Calculated properties

PBEsol+D3 gives SrSiCl6 in Fm-3m, no. 225 (on the lattice of BaSiCl6) a theoretical direct band gap of 2.380 eV.
HSE predicts that Ag2HgSiO4 in I-4 (remark: doubtful: it includes the strain energy of another functional's geometry) has an E_f of -1.14 eV atom⁻¹.
r²SCAN predicts that ZrRu6Si5 in Cmmm has an average DOS within approximately ±0.4 eV of the Fermi level of 0.272 states/eV per atom.
GGA-PBEsol gives LaCdIn2Al4 in P4/mmm, no. 123 (-1.5% uniaxial strain along [110]) a mean atomic volume of 22.6 Å³ per atom.
PET-OMat-S (machine-learned potential) predicts that Mn2Al3Ga3 in C222 (+1.2% biaxial strain in the (001) plane) has a strain energy per atom of 2.709 meV atom⁻¹ and a direction-averaged in-plane stress σ_ip (positive for tension) of 2.386 GPa.
B3LYP gives C6H8Cl2N2Ni in P2/c, no. 13 (at 6 GPa) a theoretical band-gap energy of 3.56 eV.
r²SCAN gives Cr2Cu5Ni in I4/mmm, no. 139 a ρ of 8.152 g/cc, an average distance from each atom to its closest neighbor of 2.571 Å, an a of 5.141 Å, a c-axis lattice parameter of 7.405 Å and an average Cu-site bond length (12 nearest neighbors) of 2.586 Å.
GGA-PBEsol predicts that ordered Sn0.8Ge0.2Te in I4/mmm, no. 139 has an E_f of -0.24 eV atom⁻¹.